Compound, Symmetry, Theory, Result
PbAl₄O₇, "Pmn2₁, orthorhombic", r²SCAN, energy above the convex hull 56 meV per atom; cohesive energy E_c 6.00 eV atom⁻¹; volumetric mass density 4.37 g cm⁻³; formation energy with SOC -2.883 eV atom⁻¹
TlSrUCl₆, "P-31c, trigonal", r2SCAN+U, absolute local spin moment on U including SOC 2.61 μ_B; total spin magnetic moment with spin-orbit coupling 2.90 μB per formula unit
Li2CdUSe4, P2/m, r2SCAN shifted to the HSE06 gap, long-wavelength index of refraction 2.50; high-frequency dielectric constant 6.27; RI at 589 nm 2.70; Δn (long-wavelength limit) 0.180; 589 nm birefringence 0.314; direct absorption edge (α = 1 μm⁻¹) 2.45 eV
InF (indium(I) fluoride), "Aem2, orthorhombic", r2SCAN+rVV10, mean Bader charge on indium atoms 0.83 e; mean Bader charge on fluorine atoms -0.83 e
C₅H₆ClN₃O, "P2₁/c, monoclinic", r2SCAN+rVV10, C 2p orbital occupancy per atom 2.4; VBM-referenced center of mass of the occupied C 2p partial DOS -5.95 eV; H 1s orbital occupancy per atom 0.6; VBM-referenced center of mass of the occupied H 1s partial DOS -6.36 eV; O 2p orbital occupancy per atom 4.1; VBM-referenced center of mass of the occupied O 2p partial DOS -5.03 eV
RbNiRhBr₆, "P312, trigonal", r2SCAN+U+rVV10, average electron effective mass 6.60 mₑ
ScIn₂, "I4₁/amd, tetragonal", r²SCAN, shortest In–In distance 3.01 angstrom; closest Sc–In contact distance 3.06 angstrom
KScGe₂O₆, "C2/c, monoclinic", r²SCAN, atomic volume 13.2 Å³/atom
C₁₈H₁₄O₂S₂, "P-1, triclinic", r2SCAN+rVV10, formation enthalpy -0.03 eV atom⁻¹
Mg₃Ag₄In, "P4/mmm, tetragonal", r²SCAN, CIELAB lightness 87; a* -3; CIELAB b* -5; chroma (C*_ab) 6
SrCaRu, "C2/m, monoclinic", r2SCAN+rVV10, electric field gradient (EFG) V_zz at strontium nuclei -4.48 ×10²¹ V/m²; strontium electric field gradient (EFG) asymmetry parameter 0.74; magnitude of C_Q(Sr) 33.0 MHz; position of the highest-frequency peak in the strontium NQR spectrum 5.25 MHz; electric field gradient (EFG) V_zz at calcium nuclei 2.82 ×10²¹ V/m²; calcium electric field gradient (EFG) asymmetry parameter 0.64
CsGd₂CuSe₃S, "Cmcm, orthorhombic", r2SCAN+rVV10, formation enthalpy -1.78 eV atom⁻¹
Mg₈ZnAl₂, "Immm, orthorhombic", r²SCAN, bulk modulus B 47 GPa
Hf₁₅Zr, "P-6m2, hexagonal", r²SCAN, Hf 5d contribution to N(E_F) in states per eV per Hf atom 0.54; Zr 4d contribution to N(E_F) in states per eV per Zr atom 0.60
Ni₂PdSe₆, "C2/m, monoclinic", r2SCAN+rVV10, ε_1 at 633 nm -7.8; imaginary permittivity ε″ at 633 nm 25
CaY4Se5, I4/m, r²SCAN, interband imaginary permittivity ε″ at 0.5 eV 53; interband imaginary permittivity ε″ at 0.75 eV 9.7; interband imaginary permittivity ε″ at 1 eV 4.0; interband imaginary permittivity ε″ at 1.25 eV 2.5; interband imaginary permittivity ε″ at 1.5 eV 1.8; interband imaginary permittivity ε″ at 2 eV 1.4
Rb3TaCl7, P4/mbm, r2SCAN+rVV10, μ_0M_s 0.035 T
Ba₃HfTa₄O₁₅, "Pc, monoclinic", r²SCAN, energy above the convex hull 5 meV per atom; cohesive energy E_c 7.14 eV atom⁻¹; volumetric mass density 7.98 g cm⁻³; formation energy with SOC -3.356 eV atom⁻¹
Ti₃ZnC, "Cmcm, orthorhombic", r²SCAN, ⟨V_Bader⟩(Ti) 11.4 Å^3; ⟨V_Bader⟩(Zn) 22.1 Å^3; ⟨V_Bader⟩(C) 13.8 Å^3
La₃Pt₈Sn, "R3m, rhombohedral", r²SCAN, ⟨V_Bader⟩(La) 19.5 Å^3; ⟨V_Bader⟩(Pt) 19.9 Å^3; ⟨V_Bader⟩(Sn) 20.7 Å^3
ZrFePt6, P4/mmm, r²SCAN, calculated band-gap energy (incl. SOC) 0.00 eV
TiPd₁₂Sn₃, "P4/mmm, tetragonal", r²SCAN, Ti 3d contribution to N(E_F) in states per eV per Ti atom 0.52; Pd 4d contribution to N(E_F) in states per eV per Pd atom 0.12; Sn 5s contribution to N(E_F) in states per eV per Sn atom 0.045; Sn 5p contribution to N(E_F) in states per eV per Sn atom 0.30
BaPd₂GaAl₂, "Cmcm, orthorhombic", r²SCAN, ρλ figure of merit along the worst transport axis 26.5 ×10⁻¹⁶ Ω m²
Tl₂SrSe₂, "R-3m, rhombohedral", r2SCAN+rVV10, electron effective mass m_n* (density of states) 1.5 mₑ; effective density of states at the conduction band edge at room temperature 4.8e+19 per cm³; CB1–CB2 separation 0.14 eV; effective mass of a hole (m*_h) 0.37 mₑ; density of states effective mass of holes 0.36 mₑ; effective density of states at the valence band edge at room temperature 5.4e+18 per cm³
Rb₂FeCl₄, "I4/mmm, tetragonal", r2SCAN+U+rVV10, effective hole mass parallel to the ab plane 3.6 mₑ
TlPt₂S₃, "R-3m, rhombohedral", r2SCAN+rVV10, formation enthalpy -0.52 eV atom⁻¹
Rh₂Te, "Pnma, orthorhombic", r²SCAN, unscreened Drude plasma energy 1.99 eV; lowest bare plasma energy over all polarisations 1.63 eV; energy of the lowest plasmon mode 21.24 eV; opaque-surface solar absorptance α_sol 46 %; visible transmittance T_vis at a film thickness of 10 nm 20 %; hyperbolic bandwidth 0.00 eV
Au₄GaGe, "P2/m, monoclinic", r²SCAN, magnitude of C_Q(Ge) 46.9 MHz; position of the highest-frequency peak in the germanium NQR spectrum 7.71 MHz
Mg₂ZrCu, "I4/mmm, tetragonal", r²SCAN, closest Zr–Cu contact distance 2.70 angstrom; closest Mg–Cu contact distance 2.77 angstrom; shortest Mg–Mg distance 3.14 angstrom
BaFe2Si2O7, P21/c, r2SCAN+U, O 2p orbital occupancy per atom 5.2; VBM-referenced center of mass of the occupied O 2p partial DOS -4.39 eV
C₁₀H₄O₉Sr₂, "C2/c, monoclinic", r2SCAN+rVV10, closest H–O contact distance 0.98 angstrom; closest H–C contact distance 1.08 angstrom; closest C–O contact distance 1.26 angstrom; shortest C–C distance 1.39 angstrom; closest Sr–O contact distance 2.50 angstrom
C24H26N4O6S2, P-1, r2SCAN+rVV10, formation enthalpy -0.25 eV atom⁻¹